{"compound": "LiMgAuSn", "space_group": "F-43m", "system": "on the lattice of LiMgPdSn", "method": "PBE", "lowest optical phonon frequency at Γ (imaginary shown as negative) [cm^-1]": 128.3}
{"compound": "Ti2ZrTaSi4", "space_group": "Pm", "method": "PET-OMat-S (machine-learned potential)", "formation energy from the elements [eV atom⁻¹]": -0.73}
{"compound": "BaSrHf2O6", "space_group": "P4/mmm", "system": "+2% uniaxial strain along [110]", "method": "r2SCAN", "average transverse strain [%]": -0.489}
{"compound": "B20 CoSi", "space_group": "P213", "system": "-1.5% biaxial strain in the (001) plane", "method": "HSEsol", "calculated Eg [eV]": 0.00}
{"compound": "TaW2", "space_group": "Fmmm", "system": "+1.5% uniaxial strain along [010]", "method": "PBE", "maximum first-shell Ta–neighbour separation r_max [Å]": 2.823, "average transverse strain [%]": -0.466}
{"compound": "vacancy-ordered double perovskite Cs2SnCl6", "method": "r2SCAN", "cell length a [Å]": 10.46, "density [g cm⁻³]": 3.470, "nearest-neighbor distance averaged over all atoms [Å]": 2.731, "shortest Cl–neighbor distance in the first coordination shell [Å]": 2.454, "maximum first-shell Cl–neighbour separation r_max [Å]": 2.454, "measured": "a = 10.381 Å (cubic)"}
{"compound": "InS", "space_group": "P63/mmc", "system": "started as wurtzite", "method": "PBE+D3(BJ)", "density [g cm⁻³]": 4.496, "nearest-neighbor distance averaged over all atoms [Å]": 2.752, "cell length a [Å]": 4.771, "unit-cell edge length c [Å]": 5.505, "min. NN distance for In [Å]": 2.752, "measured": "InS (orthorhombic, Pnnm): density = 5.2 g/cm³ (298 K)"}
{"compound": "BAlN2", "space_group": "P-4m2", "method": "PBEsol", "remark": "without LO-TO splitting", "ω_max(Γ) [cm^-1]": 939}
{"compound": "Sr3ZrHf2O9", "space_group": "P4/mmm", "system": "-2.25% biaxial strain in the (110) plane", "method": "r2SCAN", "mean in-plane stress σ∥ (positive = tensile) [GPa]": -8.488}
{"compound": "ScInN2", "space_group": "P3m1", "system": "-1% biaxial strain in the (0001) plane", "method": "HSEsol", "calculated direct band gap [eV]": 2.451}
{"compound": "Zr5SiN8", "space_group": "F-43m", "method": "HSE06@PBE", "calculated direct band gap [eV]": 2.103}
{"compound": "trigonal Se", "space_group": "P3221", "system": "+2% biaxial strain in the (0001) plane, other dimensions held", "method": "LDA", "elastic strain energy [meV atom⁻¹]": 2.437, "mean in-plane stress σ∥ (positive = tensile) [GPa]": 1.164}
{"compound": "Co2ZrSi2", "space_group": "I4/mmm", "method": "PBE", "cell volume per atom [Å^3/atom]": 13.5}
{"compound": "quaternary Heusler MnFeCoSi", "method": "MACE-MPA-0 (machine-learned potential)", "bulk elastic modulus [GPa]": 159}
{"compound": "Hf2ZrTiS8", "space_group": "P2/m", "method": "PET-OMat-S+D3(BJ) (machine-learned potential)", "lowest optical phonon frequency at Γ (imaginary shown as negative) [cm^-1]": -50.22}
{"compound": "InGa4As2Sb3", "space_group": "R3m", "system": "+2% biaxial strain in the (0001) plane", "method": "PET-OMat-S (machine-learned potential)", "cell volume per atom [Å^3/atom]": 29.6}